crystal & symmetry & method & remark & result \\
\hline
Li3PmBi2S6 & C2/m & r²SCAN & 4f levels left out & computed least direct gap 2.60 eV \\
CsAgMgBr4 & P21/m & r2SCAN+rVV10 shifted to the HSE06 gap & - & refractive index at long wavelengths 1.80; electronic permittivity 3.23; refractive index at 589 nm 1.83; birefringence at long wavelengths 0.033; birefringence at 589 nm 0.036; Abbe number 32 \\